Task: estimate the the study of adsorption in HSE06+D4 (starting from r2SCAN's structures) result for C3 V4 Zn2 (0001) (P-3m1).
Answer: HSE06-D4 adsorption energy of CO -0.52 eV

Task: estimate the the study of adsorption in HSE06+D4 (starting from r2SCAN+rVV10's structures) result for the (110) surface of SrCuSbS3 (Pmn21) (slab: large).
Answer: HSE06-D4 adsorption energy of CO -0.76 eV

Q: What does the study of adsorption in HSE06+D4 (starting from r2SCAN's structures) give for F2 Pd1 (001) (Pbca) (slab: large)?
A: The HSE06-D4 adsorption energy of CO is -0.25 eV.

Task: estimate the the study of adsorption in HSE06+D4 (starting from r2SCAN+rVV10's structures) result for Al1 Pt1 Te1 (100) (P21/c) (slab: large).
Answer: HSE06-D4 adsorption energy of CO -1.26 eV

Q: What does the study of adsorption in HSE06+D4 (starting from r2SCAN's structures) give for the (0001) surface of Ag2Mn(CO3)2 (R-3) (slab: large)?
A: The HSE06-D4 adsorption energy of CO is -0.63 eV.

Q: What does the study of adsorption in HSE06+D4 (starting from r2SCAN's structures) give for the (100) surface of BeZnSi2As4 (I-4) (slab: large)?
A: The HSE06-D4 adsorption energy of CO is -0.84 eV.

Q: What does the study of adsorption in HSE06+D4 (starting from r2SCAN's structures) give for Ge1 P3 Sc4 (100) (Pm-3m) (remark: on one of two sides that nearly tie)?
A: The HSE06-D4 adsorption energy of CO is -0.80 eV and the E_ads(H) − E_ads(CO) (HSE06+D4) is 0.21 eV.

Q: What does the study of adsorption in HSE06+D4 (starting from r2SCAN's structures) give for Bi1 Nb1 O4 (001) (P-1)?
A: The HSE06-D4 adsorption energy of CO is -0.29 eV.

Q: What does the study of adsorption in HSE06+D4 (starting from r2SCAN+rVV10's structures) give for I3 Re1 (001) (Pmmn)?
A: The HSE06-D4 adsorption energy of CO is -0.13 eV.

Task: estimate the the study of adsorption in HSE06+D4 (starting from r2SCAN's structures) result for Ni1 O4 W1 (010) (P2/c) (slab: large).
Answer: HSE06-D4 adsorption energy of CO -0.60 eV

Q: What does the study of adsorption in HSE06+D4 (starting from r2SCAN's structures) give for K2NiF4-type Sr2TiO4 (001) (slab: large)?
A: The HSE06-D4 adsorption energy of CO is -0.97 eV.

Task: estimate the the study of adsorption in HSE06+D4 (starting from r2SCAN's structures) result for ordered BeGeAs0.5P1.5 (30-1) (C2).
Answer: HSE06-D4 adsorption energy of CO -0.92 eV

Q: What does the study of adsorption in HSE06+D4 (starting from r2SCAN's structures) give for wurtzite ZnS (11-20)?
A: The HSE06-D4 adsorption energy of CO is -0.39 eV.

Q: What does the study of adsorption in HSE06+D4 (starting from r2SCAN's structures) give for 3R-CuRhO2 (01-12)?
A: The HSE06-D4 adsorption energy of CO is -1.89 eV, the HSE06-D4 adsorption energy of H2O is -1.21 eV and the E_ads(CO) − E_ads(H2O) (HSE06+D4) is -0.69 eV.

Q: What does the study of adsorption in HSE06+D4 (starting from r2SCAN+rVV10's structures) give for Ag1 Hf1 In1 S4 (011) (Imma) (slab: large)?
A: The HSE06-D4 adsorption energy of CO is -1.23 eV.

Task: estimate the the study of adsorption in HSE06+D4 (starting from r2SCAN+rVV10's structures) result for the (130) surface of BaHfSe3 (Cmcm).
Answer: HSE06-D4 adsorption energy of CO -0.80 eV